{"compound": "Li8(O2)(PO4)2", "space_group": "C2/m", "method": "r2SCAN", "heat of formation [eV/atom]": -2.33}
{"compound": "HfVAs(0 0 1)", "space_group": "I4/mmm", "method": "PET-MAD, on a structure that it relaxed and DFT didn't", "hydrogen adatom adsorption energy Ead predicted by an ML potential on its own relaxed structure [eV]": -0.07}
{"compound": "In2PSb on InAs (ε = +0.8%) with cation-first stacking", "method": "PBEsol", "abs(ε_barrier) [%]": 1.01}
{"compound": "(NO2)ClO4", "space_group": "C2/c", "method": "r2SCAN", "volume per atom [Å³ per atom]": 13.3}